CuGa₂Pt₆ (P4₂/mnm); r²SCAN; average partial charge on platinum by Bader partitioning: -0.39 e; average partial charge on copper by Bader partitioning: 0.40 e; average partial charge on gallium by Bader partitioning: 0.96 e
C₂₄H₂₄O₂S₆ (P-1); r2SCAN+rVV10; average partial charge on carbon by Bader partitioning: 0.01 e; average partial charge on hydrogen by Bader partitioning: 0.04 e; average partial charge on oxygen by Bader partitioning: -1.19 e; average partial charge on sulfur by Bader partitioning: 0.19 e
AlCo₆Ga₅ (Cmmm); r²SCAN; average partial charge on cobalt by Bader partitioning: -0.58 e; average partial charge on gallium by Bader partitioning: 0.29 e; average partial charge on aluminum by Bader partitioning: 1.99 e
AlMnPb₂S₅ (Cmc2₁); r²SCAN; average partial charge on lead by Bader partitioning: 1.11 e; average partial charge on manganese by Bader partitioning: 1.32 e; average partial charge on aluminum by Bader partitioning: 2.34 e; average partial charge on sulfur by Bader partitioning: -1.18 e